Computed values

Crystal & Case & Functional & Remark & Result \\
\hline
adsorbed PH3 on unpassivated Si(100) with a p(2×2) buckled-dimer reconstruction & molecular adsorption, coverage 0.85 nm⁻² & RPA+rSE@PBEsol//r2SCAN+rVV10 & not checked against measurements & adsorption energy (negative if bound) -1.13 eV \\
Hf(NMe2)4 adsorbed on diamond(100)-(2×1), with one H on each dimer atom & molecular adsorption, coverage 0.99 nm⁻² & rev-vdW-DF2//r2SCAN+rVV10 & not checked against measurements & adsorption energy (negative if bound) -0.61 eV \\
HCl adsorbed on Co(0001) precovered with 1 ML H in fcc hollows & molecular adsorption, coverage 1.19 nm⁻² & r2SCAN+rVV10 & not checked against measurements & adsorption energy (negative if bound) -0.17 eV \\
B2H6 on F-terminated monoclinic HfO2(-111), 18.3 F per nm² & molecular adsorption, coverage 0.76 nm⁻² & rev-vdW-DF2//r2SCAN+rVV10 & not checked against measurements; the surface is metastable, as it has a lower form & adsorption energy (negative if bound) -0.29 eV \\
adsorbed SiBr4 on amorphous Al2O3 at an OH coverage of 7.2 groups per nm² & molecular adsorption, coverage 0.90 nm⁻² & r2SCAN+rVV10 & not checked against measurements; one small patch, and a learned potential made the glass; the surface is metastable, as it has a lower form; at best metastable, as a reacted form is lower in r2SCAN+rVV10 & adsorption energy (negative if bound) -0.97 eV \\
N adatom on a bare MgO(100) slab & adsorbate surface density 0.71 × 10¹⁸ m⁻² & rev-vdW-DF2//r2SCAN+rVV10 & not checked against measurements & adsorption energy (negative if bound) -1.19 eV; adsorption energy using one-half the total energy of free N2 as the zero 3.97 eV \\
tricarbonyl(2,3-dimethylbutadiene)ruthenium adsorbed on TiN(111), with a full layer of NH in the places of the next N & molecular adsorption, coverage 1.08 nm⁻² & rev-vdW-DF2 & not checked against measurements; an idealized termination & adsorption energy (negative if bound) -0.55 eV \\
Cl2 adsorbed on non-crystalline SiO2 after drying, with strained, exposed Si atoms and 1.4 free OH per square nanometre & molecular adsorption, coverage 0.69 nm⁻² & HSE06-D3//r2SCAN+rVV10 & the same calculation in r2SCAN+rVV10 missed its lab check; one small patch, and a learned potential made the glass; the surface is metastable, as it has a lower form & adsorption energy (negative if bound) -0.39 eV \\
pyridine adsorbed on Si0.5Ge0.5(100)-(2×1), with one H on each dimer atom & coverage 0.82 per nm², intact & RPA@PBEsol//r2SCAN+rVV10 & not checked against measurements; one random arrangement of the alloy & adsorption energy (negative if bound) -0.25 eV \\
SiMe3(NHSiMe3) adsorbed on a free monolayer of h-BN & molecular adsorption, coverage 0.74 nm⁻² & rev-vdW-DF2//r2SCAN+rVV10 & not checked against measurements & adsorption energy (negative if bound) -0.49 eV \\
MoCp(CO)2(NO) adsorbed on Mo(110) precovered with 4.6 H per nm² & 1.75 nm² cell & optB88-vdW//rev-vdW-DF2 & the same calculation in rev-vdW-DF2 missed its lab check on clean surfaces & adsorption energy E_ads (negative = bound) -5.89 eV \\
OCH3 on the bare copper (111) surface & molecular adsorption, coverage 1.14 nm⁻² & vdW-DF2 & the same calculation in r2SCAN+rVV10 missed its lab check & adsorption energy (negative if bound) -2.40 eV \\
Ni(CH2CHCH2)2 adsorbed on the Al/Ni-terminated NiAl(110) surface & - & optB88-vdW//rev-vdW-DF2 & the same calculation in rev-vdW-DF2 missed its lab check & adsorption energy E_ads (negative = bound) -0.99 eV; formation energy relative to Ni(s), CH4(g) and H2(g) 6.27 eV \\
SiH2Cl2/Ge(100)-(2×1)-H (one H bonded to each dimer atom) & molecular adsorption, coverage 0.78 nm⁻² & HSE06-D3//r2SCAN+rVV10 & not checked against measurements & adsorption energy (negative if bound) -0.44 eV \\
Ru(EtCp)2 adsorbed on hydroxylated anatase TiO2(001), with 4.7 terminal OH per nm² & coverage 0.78 per nm², intact & rev-vdW-DF2//r2SCAN+rVV10 & not checked against measurements; the real surface's reconstruction is left out & adsorption energy (negative if bound) -0.90 eV \\
CpH adsorbed on Si-terminated ZrSi2(021) (axes c < a < b) & - & rev-vdW-DF2 & this method missed its lab check & adsorption energy E_ads (negative = bound) -1.49 eV; E_form using CH4 gas and H2 gas as references 4.51 eV \\
O2/GaN(0001) with OH and H2O on the top-layer Ga atoms in a 3:1 ratio & molecular adsorption, coverage 0.95 nm⁻² & rev-vdW-DF2//r2SCAN+rVV10 & not checked against measurements; the slab has an unscreened polarization field; the surface is metastable, as it has a lower form & adsorption energy (negative if bound) -0.09 eV \\
NMe3 adsorbed on β-Si3N4(0001) with 6.0 NH2 and 6.0 NH per nm² & molecular adsorption, coverage 0.67 nm⁻² & ωB97M-V//r2SCAN+rVV10 & not checked against measurements & adsorption energy (negative if bound) -0.41 eV \\
ZrCl4 on Ru(0001) precovered with 0.25 ML O in hcp sites, (2×2) cell & molecular adsorption, coverage 0.99 nm⁻² & rev-vdW-DF2 & not checked against measurements & adsorption energy (negative if bound) -2.43 eV \\
HfCl4 adsorbed on fluorinated bixbyite Y2O3(111), with 3.1 bridging F per nm² & coverage 0.52 per nm², intact & RPA+rSE@PBEsol//r2SCAN+rVV10 & not checked against measurements; partly dissociated, with a bond stretched by over 18% & adsorption energy (negative if bound) -3.25 eV \\
Al(CH3)I2 adspecies on the Al termination of Al3Ta(110) & - & RPBE//rev-vdW-DF2 & the same calculation in rev-vdW-DF2 missed its lab check & adsorption energy E_ads (negative = bound) -1.20 eV; formation energy referenced to solid Al and gas-phase CH4, HI and H2 -2.43 eV \\
MoOBr3(ads) on Si-terminated MoSi2(112), tetragonal phase & - & r2SCAN+rVV10//rev-vdW-DF2 & the same calculation in rev-vdW-DF2 missed its lab check; some starts fell apart, so it may be short-lived & adsorption energy E_ads (negative = bound) -4.02 eV; formation energy referenced to solid Mo and gas-phase HBr, H2O and H2 -4.78 eV \\
N2/C54-TiSi2(131) (Si/Ti-terminated, axis convention a < b < c) & - & RPBE//rev-vdW-DF2 & the same calculation in rev-vdW-DF2 missed its lab check & adsorption energy E_ads (negative = bound) -0.14 eV; E_form using NH3 gas and H2 gas as references 1.47 eV \\
CH3CHCHC(CH3)O adsorbed on Al/Ir-terminated IrAl(110) & - & r2SCAN+rVV10//rev-vdW-DF2 & the same calculation in rev-vdW-DF2 missed its lab check & adsorption energy E_ads (negative = bound) -2.16 eV; formation energy taking CH4(g), H2O(g) and H2(g) as reference states 3.92 eV \\